Task: estimate the r2SCAN+rVV10 on r2SCAN geometries result for the recoil ejection of Ru from the surface of bare Ru(0001) (kick along the outward normal to the Ru atom, which has 9 Ru-Ru bonds to the surface and is outermost, 0.76 nm² cell at 0 K) (remark: the same calculation in r2SCAN missed its lab check on differences between elements' cohesive energies).
Answer: frozen-atom removal energy (to take neutral Ru far away with every atom frozen) 8.48 eV

Q: What does CCSD(T)//ωB97X-D3(BJ) give for the gas-phase dissociation NbO2(OH) → NbO(OH) + O (remark: not checked against measurements; some of this molecule's thresholds have a large triples correction)?
A: The bond dissociation energy at 0 K is 6.89 eV.

Task: estimate the ωB97X-D3(BJ) result for gaseous ZrF4(py)⁻ (doublet, anion of: tetrafluoro(pyridine)zirconium).
Answer: zero-point energy 2.614 eV

Task: estimate the rev-vdW-DF2 result for the band of the bend of GeH bonded to two Ge and Si (mixed with the bend of GeH bonded to Ge and two Si; 2 modes per cell) on dimerized 2×1 (100) surface of Si₀.₅Ge₀.₅ with one hydrogen atom chemisorbed on each dimer atom (slab model with a cell area of 1.2 nm²) (remark: not checked against measurements; one random arrangement of the alloy).
Answer: infrared intensity (per cell, field normal to the surface) 0.4 km/mol

Task: estimate the r2SCAN on r2SCAN+rVV10 geometries result for a surface Hf atom (bonded to 6 O, and to Cl of the adsorbate; 1.8 Å below the adsorbate-free surface's top heavy atom; one of 2 alike) beside the adsorbed product of the step O-H* + ZrCl4 → O-ZrCl3* + HCl on hydroxylated (1̄11) face of monoclinic-phase HfO₂ bearing 2.3 terminal and 2.3 bridging OH groups per square nanometer (adsorbate coverage of 0.76 per nm²) (remark: the product may have lower forms).
Answer: Bader charge of Hf (ground state) 2.65 e and Bader charge of Hf (with the core hole, counting its charge) 2.77 e

Q: What does r2SCAN+rVV10//rev-vdW-DF2 give for F loss from adsorbed MoF₂ to give MoF* and F* on β-Mo₂N(001) with Mo/N termination (remark: the same calculation in rev-vdW-DF2 missed its lab check)?
A: The activation barrier from the adsorbed reactant is 0.76 eV.

Q: What does HSE06 on r2SCAN geometries give for an O atom (bonded to 2 Ga and 1 Zn at 1.81 to 2.08 Å) in amorphous In-Ga-Zn-O (In:Ga:Zn = 2:2:1) (pristine, quenched model 6) (remark: such values missed their lab check; a learned potential made the glass)?
A: The quadrupole coupling C_Q of ¹⁷O is 5.06 MHz.

Q: What does ωB97M-V//ωB97X-D3(BJ) give for gaseous CF3CCH2 (remark: not checked against measurements)?
A: The adiabatic electron affinity is 1.96 eV.

Q: What does r2SCAN on r2SCAN+rVV10 geometries give for a C atom (in C5H5Mg; bonded to H, 2 C and Mg; one of 5 alike) of reacted MgCp2 (split into C5H5Mg (on Cu) and C5H5 (on Cu)) on bare Cu(111) (coverage 1.14 per nm²) (remark: other products may be lower)?
A: The Bader charge of C (ground state) is -0.20 e.

Task: estimate the DFT (r2SCAN) result for a Zn atom (bonded to 3 O; to 4 O without the defect; 2.79 Å from the defect) at an O vacancy holding two H (charge 0; as two H on metals; the missing O was bonded to 4 Zn; nearest metals Zn at 1.7 Å, Zn at 1.8 Å, Zn at 2.8 Å, Zn at 2.9 Å and Zn at 3.7 Å) in amorphous GaZnO_x (Ga/Zn = 1/5) (remark: not checked against measurements; a learned potential made the glass; with the core hole its sign may differ).
Answer: initial-state Zn 1s binding-energy shift (relative to its element's mean in the defect-free film) 0.86 eV and initial-state Zn 1s binding-energy shift (relative to the same atom without the defect) 0.63 eV

Task: estimate the B3LYP-D4/C-PCM with no outer waters result for [MoOF₆]2- in aqueous media (seven-coordinate pentagonal bipyramid, singlet spin state).
Answer: zero-point energy 40.2 kJ/mol and coordination number of Mo 7

Q: What does r2SCAN+rVV10 give for SiH4 adsorbed on amorphous Al₂O₃ with 7.2 OH per 100 Å² of surface (1.11 nm² periodic slab model) (remark: includes a surface proton's move; one patch of a glass that a learned potential made; the slab has a lower form)?
A: The change in the cell's dipole moment on adsorption (positive if its positive end points outward) is -0.01 e Å, the zero-point correction to the adsorption energy is 0.07 eV and the harmonic entropy of adsorption (250 °C, 1 bar) is -121 J/(mol K).

Q: What does optB88-vdW on rev-vdW-DF2 geometries give for an ordered monolayer of the thiol C8H18S (R-SH → RS* + H*, R = octyl, H* on a surface anion) on bare AlN(101̄0) surface (Γ = 3.24 molecules nm⁻², 1/cell) (remark: this kind of calculation missed its lab check; such changes were mostly too negative)?
A: The change in work function on coating (the step in the vacuum level, with no band bending) is -0.89 eV.

Q: What does hybrid DFT (HSE06) give for Al on Ge's site in α-quartz GeO2 [P3121] (in its lowest form at each charge) (remark: not checked against measurements)?
A: The relaxation volume (charge -1, Fermi level at the valence band top) is 4.8 Å³, the relaxation volume (charge -1, Fermi level at the conduction band bottom) is -4.2 Å³, the slope of the formation energy with tensile biaxial strain in the (001) plane (charge -1, Fermi level at the valence band top) is -29 meV/%, the slope of the formation energy with tensile strain under uniaxial stress along [100] (charge -1, Fermi level at the valence band top, minimum over orientations) is -15 meV/% and the slope of the formation energy with tensile strain under uniaxial stress along [100] (charge -1, Fermi level at the valence band top, maximum over orientations) is -3 meV/%.

Task: estimate the optB88-vdW//rev-vdW-DF2 result for C₂H₅ on Mo(110) (periodic surface cell of 1.12 square nanometres).
Answer: mean formation energy per adsorbate (6.2 per nm², against CH4(g) and H2(g)) 0.82 eV, mean formation energy per adsorbate (8.0 per nm², against CH4(g) and H2(g)) 1.13 eV and mean formation energy per adsorbate (8.9 per nm², against CH4(g) and H2(g)) 1.34 eV

Task: estimate the optB88-vdW//rev-vdW-DF2 result for the elementary step SiHCl₂* + * → SiHCl* + Cl* on NbSi₂(101̄2) with Si termination (remark: not checked against measurements).
Answer: reaction energy (each species adsorbed separately) -0.52 eV

Task: estimate the rev-vdW-DF2 result for surface-bound cyclo[CH(SiI)CHCHCHCH] on the Si-terminated RhSi(011) slab (MnP-type bulk cell with b < a < c).
Answer: shortest bond from adsorbate I to surface Rh 2.89 Å, shortest bond from adsorbate Si to surface Rh 2.31 Å, shortest bond from adsorbate C to surface Si 1.94 Å, shortest bond from adsorbate C to surface Rh 2.49 Å, I-Si bond length within the adsorbate 2.67 Å and Si-C bond length within the adsorbate 1.94 Å

Task: estimate the harmonic transition-state theory on rev-vdW-DF2 result for the elementary step CH₂CH* → CH₂C* + H* at the Ni/Si-terminated (111) surface of NiSi (remark: this method missed its lab check on barriers).
Answer: log10 of the forward rate constant in s⁻¹ (200 °C) -6.2, log10 of the forward rate constant in s⁻¹ (300 °C) -2.7, log10 of the forward rate constant in s⁻¹ (400 °C) -0.3 and log10 of the backward rate constant in s⁻¹ (300 °C, per site at unit coverages) 0.0

Q: What does ωB97M(2)//PBE0-D3(BJ) give for the gas-phase reaction As(OMe)3 → AsH(OMe)2 + HCHO (remark: not checked against measurements)?
A: The reaction enthalpy at 298 K is 130.2 kJ/mol.

Task: estimate the HSE06 (relaxed in HSE06) result for one extra H2O molecule (intact or dissociated into two OH groups) in amorphous In-Ga-Zn-O (In:Ga:Zn = 1:1:2) (at a site beside a void where it rests at charge 0 as two hydroxyls, with O bonded to Ga at 1.89 Å, Zn at 2.05 Å, and O bonded to Ga at 1.91 Å, In at 2.11 Å, Fermi level at the conduction band minimum, against water vapour) (remark: a learned potential made the glass; not checked against measurements, and a related check on crystals missed; without dispersion; one site in one model).
Answer: formation energy (charge 0) -1.10 eV

Q: What does DFT (r2SCAN) give for an O atom (bonded to 1 In and 2 Ga; 2.55 Å from the defect) at an O vacancy holding one H (charge -1; as H on metal; the missing O was bonded to 2 In and 1 Zn; nearest metals Zn at 1.4 Å, Ga at 1.5 Å, In at 2.4 Å, Zn at 2.9 Å and Zn at 3.5 Å) in InGaZnO₄ quenched into the amorphous state at 3 K ps⁻¹ (remark: such values missed their lab check; a learned potential made the glass; metals trap two of the electrons, and in HSE06 such forms are almost never as stable as charge +1)?
A: The quadrupole coupling C_Q of ¹⁷O is 5.25 MHz and the field-gradient asymmetry η is 0.55.

Task: estimate the r2SCAN+rVV10 result for the reaction HCl(g) → Cl(surface) + 1/2 H2(g) on Cl/TiN(100) with 1.4 Cl atoms nm⁻² adsorbed on the originally clean surface (in-plane supercell area: 0.71 nm2) (remark: not checked against measurements).
Answer: mean reaction energy (from zero up to this coverage) -1.89 eV

Q: What does DFT (r2SCAN) give for a nitrogen interstitial defect (Nᵢ) in Nb [Im3̄m, no. 229] (at 1 bar N₂, assuming no compound formation) (remark: this method missed its lab check on heats of solution; beyond the dilute limit, so only a formal value)?
A: The log10 of the solubility in N atoms per host atom (100 °C) is 34.5, the log10 of the solubility in N atoms per host atom (400 °C) is 17.4 and the log10 of the solubility in N atoms per host atom (800 °C) is 9.5.

Task: estimate the ωB97M(2)//PBE0-D3(BJ) result for the gas-phase reaction Ir(thd)(chd) + NH3 → Ir(NH2)(chd) + Hthd (chd: 1,3-cyclohexadiene, thd: 2,2,6,6-tetramethyl-3,5-heptanedionato) (remark: not checked against measurements).
Answer: reaction enthalpy at 298 K 113.6 kJ/mol

Task: estimate the scalar-relativistic r2SCAN result for an isolated pair of neutral H and Pd atoms (lowest electronic state found, spin-unrestricted).
Answer: expectation value of S² (0.6 Å apart) 0.75, expectation value of S² (0.7 Å apart) 0.75, expectation value of S² (0.8 Å apart) 0.75, expectation value of S² (0.9 Å apart) 0.75, expectation value of S² (1 Å apart) 0.75 and expectation value of S² (1.1 Å apart) 0.75

Q: What does RPBE give for a single adsorbed copper atom on (0001)-oriented cobalt strained 3% in biaxial tension (remark: the same calculation in r2SCAN+rVV10 missed its lab check on metal adatoms)?
A: The adsorption energy from the free atom (negative if bound) is -2.539 eV.

Task: estimate the ωB97M-V//r2SCAN+rVV10 result for the reaction HfBr* + F* + HBr(g) → HfBr2* + HF(g) at a top Hf atom (originally bonded to 6 F) on amorphous-state HfF₄ (in-plane supercell area: 1.39 nm2) (remark: not checked against measurements; one site of one small amorphous model).
Answer: reaction energy of the ligand's uptake 0.25 eV

Task: estimate the CCSD(T)//ωB97X-D3(BJ) result for loss of neutral O₂CH on electron ionization of gas-phase Mo(O₂CH) to leave Mo⁺ and 2 free electrons (remark: not checked against measurements).
Answer: thermochemical threshold energy at 0 K 10.89 eV

Q: What does HSE06 + transition-state theory with a kT/h prefactor give for oxygen vacancy (V_O) close to the interface between amorphous Al₂O₃ and amorphous InGa₃Zn₂O₈ (0.7 Å into the amorphous Al2O3 from interface 1, total charge 0, reaction: the O vacancy + H2 → 2 H on its cations) (remark: one path at one site in one model; not checked against measurements)?
A: The log10 of the zero-point-corrected reverse rate per second (at 125 °C) is -13.4 and the log10 of the zero-point-corrected reverse rate per second (at 400 °C) is -2.4.

Task: estimate the PBEsol + Boltzmann transport with electron-phonon scattering result for K [Cmcm, no. 63] (cell setting with a < b < c) (remark: the same calculation in r2SCAN missed its lab check on Hall coefficients for a constant mean free path; in the main functional it relaxed into a higher symmetry).
Answer: ordinary weak-field Hall coefficient at 295 K (negative if electron-like) (field along a) -4.45 ×10⁻¹⁰ m³/C, ordinary weak-field Hall coefficient at 295 K (negative if electron-like) (field along b) -4.45 ×10⁻¹⁰ m³/C, ordinary weak-field Hall coefficient at 295 K (negative if electron-like) (field along c) -4.44 ×10⁻¹⁰ m³/C, ordinary weak-field Hall coefficient at 295 K (negative if electron-like) (averaged over directions) -4.45 ×10⁻¹⁰ m³/C and phonon-limited Hall mobility at 295 K (from the means over directions) 84 cm²/(V s)

Task: estimate the scalar-relativistic r2SCAN result for an isolated pair of neutral S and Ir atoms (lowest electronic state found).
Answer: energy of the next electron configuration found above the lowest (0.35 Å apart) 0.43 eV, energy of the next electron configuration found above the lowest (0.6 Å apart) 0.13 eV, energy of the next electron configuration found above the lowest (0.7 Å apart) 0.11 eV, energy of the next electron configuration found above the lowest (0.9 Å apart) 0.48 eV, energy of the next electron configuration found above the lowest (1.1 Å apart) 0.21 eV and energy of the next electron configuration found above the lowest (1.2 Å apart) 0.71 eV

Q: What does TASK give for an O dangling bond backed by a single Hf near the interface of amorphous HfO₂ deposited on monolayer MoS₂ (2.0 Å from interface 1 on the amorphous HfO₂ side) (remark: one site in one model; a metastable level in HSE06; the same calculation in HSE06 missed its lab check)?
A: The transition level above valence band of monolayer MoS2 (+1/0) is 0.27 eV and the transition level above valence band of monolayer MoS2 (0/-1) is 0.49 eV.